Calculated properties

MoTa$_{7}$ (I4/mmm, #139), (100) surface plane, 4.6 Å film by GGA-PBEsol → E$_{surf}$ 2.70 J/m^2
Co$_{2}$Ni$_{2}$Pt, film with its surfaces parallel to the (10-11) planes, about 9 Å thick (on the ordered crystal's own axes), with Mn for the outermost Co by PBEsol+SOC → total magnetic moment per atom 1.24 μB per atom
paramelaconite (Cu$_{4}$O$_{3}$), Ge$_\text{O}$ center (site 2 of 2), 8.33% Ge by r²SCAN → DOS within ~0.4 eV of E$_{F}$ 0.203 states/eV per atom, near-E$_{F}$ spin polarization -30.35 %, net magnetic moment of the simulation cell (spin only) 5.969 μB, max. atomic spin moment m$_{s}$ 0.621 μB
MgMnO$_{6}$Sc$_{2}$ (R-3, #148), (11-20) surface plane, 10.5 Å film by HSE → EA 3.92 eV
Cu$_{3}$Ge (copper germanide) (I4/mmm, #139), (100) surface plane, 7.3 Å film by HSE → theoretical bandgap 0.00 eV
ordered Ga$_{0.8}$Al$_{0.2}$As$_{0.6}$Sb$_{0.4}$ (Cm, #8) by vdW-DF → theoretical HOMO-LUMO gap 0.000 eV
Hf2Se3 (C2/c), (010) surface, 11.1 Å film by GGA-PBEsol → DOS within ~0.2 eV of E$_{F}$ 0.541 states/eV per atom
As$_{2}$OS$_{2}$ (P1, #1), isolated sheet, 1 layer by rVV10 → average electron effective mass 0.70 m_0
As$_{2}$BaFeRh (I-4m2, #119), (100) surface plane, 6.0 Å film by PBEsol+DMFT → largest persistent d-electron local moment in the paramagnet 2.211 μB, largest instantaneous d-shell magnetic moment 2.493 μB
ordered In$_{0.5}$Ga$_{0.5}$S$_{0.5}$Se$_{0.5}$ (P3m1, #156), isolated sheet, 2 layers by DFT-LDA → average electron effective mass 0.17 m_0
C15 Cr$_{2}$Ti, Co$_\text{Ti}$ center, 1 in 8 by DFT-LDA → DOS within ~0.4 eV of E$_{F}$ 0.921 states/eV per atom, near-E$_{F}$ spin polarization 2.55 %, net magnetic moment of the simulation cell (spin only) 2.981 μB, max. atomic spin moment m$_{s}$ 1.269 μB
tetragonal germania, Li$_\text{Ge}$ center, 1 in 8 by DFT-LDA (remark: doubtful: it includes the strain energy of another functional's geometry) → ΔE$_{sub}$ 6.27 eV
Al$_{6}$Ni$_{3}$Ti (Amm2, #38) by MEAM (force field) → modulus of rigidity (Hill average) 51.38 GPa, Young's modulus E in the Hill approximation 135.7 GPa, max. Γ phonon freq. (computed cell) 437.5 cm^-1, Poisson's ratio (Hill) 0.320, longitudinal wave speed c$_{L}$ in a polycrystal 6.516 km/s, transverse elastic wave velocity in the polycrystal 3.350 km/s
Al$_{2}$La$_{3}$O$_{9}$Ti (Cmmm, #65), Va$_\text{O}^{0}$ center (site 3 of 4), 30-atom cell, from the pure elements by DFT-LDA (remark: doubtful: it includes the strain energy of another functional's geometry) → formation energy 6.69 eV
MnTe2 (Pa-3) by BLYP → total magnetic moment per atom 0.36 μB per atom
Ge$_{8}$SiSn$_{3}$ (Cm, #8) by r2SCAN+D3(BJ) → theoretical HOMO-LUMO gap 0.000 eV
Pd5Ni (R32), (10-10) surface, 8.1 Å film by GGA-PBEsol → DOS within ~0.2 eV of E$_{F}$ 1.711 states/eV per atom, near-E$_{F}$ spin polarization -52.89 %, max. atomic spin moment m$_{s}$ 1.054 μB
IrRhTi$_{2}$ (Cmcm, #63), (001) surface plane, 4.3 Å film by PET-MAD-S 1.6 (machine-learned potential) → E$_{surf}$ 2.13 J/m^2
Cr3NbTi2N6 (P3m1) by PBEsol+DMFT → largest persistent d-electron local moment in the paramagnet 2.694 μB, largest instantaneous d-shell magnetic moment 2.961 μB
ordered AlAs$_{0.6}$Sb$_{0.4}$ (Imm2, #44) by PET-MAD-S 1.6 (machine-learned potential) → modulus of rigidity (Hill average) 34.58 GPa, Young's modulus E in the Hill approximation 86.93 GPa, Poisson's ratio (Hill) 0.257, theoretical Vickers hardness (H$_{v}$, empirical model) 5.221 GPa, longitudinal wave speed c$_{L}$ in a polycrystal 5.180 km/s, transverse elastic wave velocity in the polycrystal 2.962 km/s
AgS$_{2}$Y (C2, #5) by r²SCAN → shortest interatomic contact 2.621 Å
VOF3 (Cmc21) by HSE06+D3 → theoretical bandgap 5.47 eV
CeClTe (P4/nmm, #129), (001) surface plane, 8.1 Å film by GGA-PBEsol → average distance from each atom to its closest neighbor 3.056 Å, height difference between the highest and lowest nuclei in the film 6.056 Å, shortest interatomic contact 2.933 Å
TaMo3Se7Te (P3m1) by DFT-LDA → DOS within ~0.4 eV of E$_{F}$ 0.244 states/eV per atom
CsO$_{4}$OsRb (I-4, #82), Ca$_\text{Rb}$ center, 1 in 4 by CAM-B3LYP → theoretical largest energy gap near the Fermi level 3.272 eV, theoretical HOMO-LUMO gap 1.607 eV, net magnetic moment of the simulation cell (spin only) 1 μB, max. atomic spin moment m$_{s}$ 0.121 μB
CoPt4Ni (P4/mmm), (110) surface, 7.7 Å film by PBEsol+DMFT → largest persistent d-electron local moment in the paramagnet 1.836 μB, largest instantaneous d-shell magnetic moment 2.012 μB
Au$_{5}$Ca$_{8}$Pd (I-4, #82), Va$_\text{Au}^{0}$ center (site 1 of 2), 28-atom cell by r²SCAN → average nearest-neighbor outward relaxation at the defect site 0.058 Å, largest atomic shift in the host crystal 0.143 Å
MoSe$_{4}$Ti (C2/m, #12), isolated sheet, 1 layer by r2SCAN+rVV10 → E$_{vac}$ − E$_{F}$ 5.83 eV
rhombohedral LaRbS2 (R-3m, no. 166) by HSE → theoretical lowest direct band-gap energy E$_{dir}$ 3.801 eV
rhombohedral Zn2Cd2KAs3 (11-20) (#166), 4.2 Å film by HSE12 → EA 2.51 eV
Rh$_{3}$Sn (Pm-3m, #221), (111) surface plane, 9.0 Å film by r²SCAN → average distance from each atom to its closest neighbor 2.710 Å, height difference between the highest and lowest nuclei in the film 6.971 Å, shortest interatomic contact 2.695 Å
PoSe (P4/mmm, #123) by r²SCAN → density 7.813 g/cm^3, average distance from each atom to its closest neighbor 2.939 Å, avg. distance from Po to its 6 NNs 3.140 Å, avg. distance from Se to its 6 NNs 3.140 Å